Computed values

Compound  Space group  Case  Method  Remark  Result
MgHg2Se3  Imm2  (100) surface, 10.8 Å film  HSEsol  -  conduction band minimum below the vacuum level 4.44 eV
monoclinic ordered In0.375Ga0.625Se0.75S0.25  Pm, No. 6  -  DD-RSH-CAM  -  computed largest energy gap near the Fermi level 1.898 eV; computed energy separation between the highest filled and lowest empty states 1.898 eV
tetragonal ordered AcOBr0.5Cl0.5  P4mm, No. 99  -  GGA-PBEsol  -  average electronic part of the relative permittivity 4.352; n∞ (orientational average) 2.086; linear birefringence (e-ray index minus o-ray index) -0.031
tetragonal ordered Cd0.25Zn0.75O  I-42m, No. 121  -  SevenNet-l3i5 (machine-learned potential)  -  Voigt–Reuss–Hill shear modulus 31.31 GPa; Young's modulus (Voigt–Reuss–Hill average) 86.60 GPa; elastic constant C11 146.2 GPa; elastic constant C12 114.3 GPa; elastic constant C13 113.2 GPa; elastic constant C33 138.1 GPa
hexagonal AuSrP(11-20) surface  P-6m2, No. 187  8.6 Å slab  r²SCAN  -  mean nearest-neighbor separation 2.629 Å; vertical distance between the film's topmost and bottommost nuclei 6.645 Å; min. internuclear distance 2.379 Å
Ga6Te5Se  -  Hg substituting for Ga (site 2 of 6) in a sheet, 1 in 18  r2SCAN+D3(BJ)-ATM  doubtful  ionization energy 5.19 eV
ZrPt7Ge2  Fmmm  -  vdW-DF2  -  electronic DOS in a window of about ±0.4 eV centered on the Fermi energy 0.282 states/eV per atom
cubic PdSc2  Fd-3m, No. 227  lutetium replacing scandium (14-fold site), on 1 of 16 sublattice sites  DFT-LDA  doubtful: it includes the strain energy of another functional's geometry  substitution energy E_sub 0.04 eV
hexagonal CrLiRbO4  P6_3, No. 173  sulfur replacing oxygen (5-fold site), on 1 of 24 sublattice sites  r²SCAN  -  a-axis length 5.405 Å; lattice constant c 9.423 Å; avg. dopant–NN distance 2.082 Å; ΔV_atom/V_atom 4.098 %
orthorhombic VMgO3  Cmcm, No. 63  gallium replacing magnesium, on 1 of 6 sublattice sites  HSE  -  computed energy separation between the highest filled and lowest empty states 1.681 eV; cell spin magnetic moment 7 μB; largest on-site spin moment 1.514 μB
A15 V3Ge  -  -  DFT-LDA  -  electronic DOS in a window of about ±0.4 eV centered on the Fermi energy 1.274 states/eV per atom
monoclinic Pb2GeTeSe2  C2/m, No. 12  -  GGA-PBEsol  -  cell volume per atom 27.4 Å3/atom
orthorhombic CuAu2Ag4  Immm, No. 71  -  PET-OMat-S (machine-learned potential)  -  formation enthalpy -0.01 eV per atom
Fe13Co2Ni  P4/mmm  Mn substituting for Co (site 1 of 2), 1 in 4  r2SCAN+rVV10  doubtful: it includes the strain energy of another functional's geometry  substitution energy E_sub 0.80 eV
monoclinic Ni2CoNaO6(100) surface  C2/m, No. 12  9.3 Å slab  r2SCAN+rVV10  -  conduction band minimum below the vacuum level 6.42 eV
cubic AlV3  Pm-3n, No. 223  -  HSE12  -  electronic DOS in a window of about ±0.4 eV centered on the Fermi energy 0.602 states/eV per atom; spin polarisation of the electronic states near the Fermi level -48.37 %; largest on-site spin moment 0.603 μB